DFT results

1. initially bare rutile SnO₂(110) surface at HCl coverage of 3.1 nm⁻², 1.29 nm² cell: r2SCAN+rVV10 (remark: sensitive to the slab's thickness) mean net atomic charge (Bader) of added H with 1 O neighbours 0.63 e, mean H-O bond length for added H bonded to 1 O 0.979 Å
2. (0001) surface of fluorinated α-Al₂O₃, 15.3 bridging fluorine atoms per nm², with a further 0.7 HF per nm² adsorbed, 1.37 nm² cell: r2SCAN+rVV10 mean net atomic charge (Bader) of added H with 1 F neighbours 0.73 e, mean H-F bond length for added H bonded to 1 F 0.924 Å
3. initially bare GaN(10-10), after adsorbing 1.0 HCl per nm², 0.99 nm² cell: r2SCAN+rVV10 mean net atomic charge (Bader) of added H with 1 N neighbours 0.38 e, mean H-N bond length for added H bonded to 1 N 1.021 Å
4. a rearranged form of amorphous SiO2 with OH, after adsorbing 1.4 HF per nm², 1.45 nm² cell: r2SCAN+rVV10 (remark: a rebuilt layer, which a real surface needn't reach; one patch of a glass that a learned potential made) mean net atomic charge (Bader) of added H with 1 O neighbours 0.62 e, mean H-O bond length for added H bonded to 1 O 0.963 Å
5. monolayer MoS2, after adsorbing 11.5 O per nm², 1.40 nm² cell: r2SCAN+rVV10 (remark: a rebuilt layer, which a real surface needn't reach) mean net atomic charge (Bader) of added O with 1 S neighbours -1.30 e, mean O-S bond length for added O bonded to 1 S 1.432 Å
6. hydroxylated monoclinic HfO2(001), with 7.6 bridging OH per nm², after replacing 5.7 OH per nm² by Cl, 1.05 nm² cell: r2SCAN+rVV10 mean net atomic charge (Bader) of added Cl with 2 Hf neighbours -0.68 e, mean Cl-Hf bond length for added Cl bonded to 2 Hf 2.600 Å
7. otherwise bare NiSi(010) slab (Pnma, with b the smallest lattice parameter) carrying 14.2 Cl adatoms per nm², 1.13 nm² cell: r2SCAN+rVV10 (remark: a rebuilt layer, which a real surface needn't reach; the starting surface has a lower form) mean net atomic charge (Bader) of added Cl with 1 Si neighbours -0.75 e, mean Cl-Si bond length for added Cl bonded to 1 Si 2.046 Å
8. originally bare m-ZrO₂(1̄11) slab with 10.5 S atoms/nm² substituted on O sites, 1.33 nm² cell: r2SCAN+rVV10 (remark: a rebuilt layer, which a real surface needn't reach) mean net atomic charge (Bader) of added S with 3 Zr neighbours -1.09 e, mean S-Zr bond length for added S bonded to 3 Zr 2.581 Å
9. slab of Si₀.₅Ge₀.₅(100)-(2×1) with each dimer atom's dangling bond saturated by one H and a further 13.1 O atoms adsorbed per nm², 1.23 nm² cell: r2SCAN+rVV10 (remark: a rebuilt layer, which a real surface needn't reach; one random arrangement of the alloy) average net charge from Bader analysis per added O atom coordinated by 2 Si and located over 0.6 Å lower than at least one of them -1.69 e, mean bond length d_O–Si of an added O atom bound to 2 Si with at least one of them over 0.6 Å higher than itself 1.632 Å
10. initially clean Si(100)-p(2×2) with buckled dimers after adsorption of 13.5 Br atoms per nm², 1.18 nm² cell: r2SCAN+rVV10 (remark: a rebuilt layer, which a real surface needn't reach) mean net atomic charge (Bader) of added Br with 1 Si neighbours -0.67 e, mean Br-Si bond length for added Br bonded to 1 Si 2.225 Å
11. Cu(110) surface carrying 5.6 adsorbed iodine atoms per nm², with no termination before adsorption, 0.72 nm² cell: r2SCAN+rVV10 mean net atomic charge (Bader) of added I with 5 Cu neighbours -0.34 e, mean I-Cu bond length for added I bonded to 5 Cu 2.851 Å
12. AlN(10-10), with one NH2 on each top Al and one H on each top N, after adsorbing 8.6 HCl per nm², 0.93 nm² cell: r2SCAN+rVV10 mean net atomic charge (Bader) of added Cl with 1 Al neighbours -0.82 e, mean Cl-Al bond length for added Cl bonded to 1 Al 2.150 Å
13. rearranged form of bare C54-TiSi2(001), after adsorbing 3.8 H per nm², 1.57 nm² cell: r2SCAN+rVV10 mean Bader charge (added H bonded to 1 Si and 1 Ti) -0.68 e, mean H-Ti bond length (added H bonded to 1 Si and 1 Ti) 1.966 Å, mean H-Si bond length (added H bonded to 1 Si and 1 Ti) 1.605 Å
14. Rh(100) surface carrying 0.9 adsorbed oxygen atoms per nm², with no termination before adsorption, 1.15 nm² cell: r2SCAN+rVV10 (remark: its electronic state is in doubt) mean net atomic charge (Bader) of added O with 4 Rh neighbours -0.86 e, mean O-Rh bond length for added O bonded to 4 Rh 2.124 Å
15. hydroxylated (0001) face of hexagonal-phase La₂O₃ in a rearranged configuration with OH, after exchanging 2.5 OH per square nanometer for fluorine, 1.20 nm² cell: r2SCAN+rVV10 mean net atomic charge (Bader) of added F with 3 La neighbours -0.82 e, mean F-La bond length for added F bonded to 3 La 2.486 Å
16. initially bare Al(100), after adsorbing 12.6 Cl per nm², 1.27 nm² cell: r2SCAN+rVV10 (remark: a rebuilt layer, which a real surface needn't reach) mean net atomic charge (Bader) of added Cl with 1 Al neighbours -0.82 e, mean Cl-Al bond length for added Cl bonded to 1 Al 2.100 Å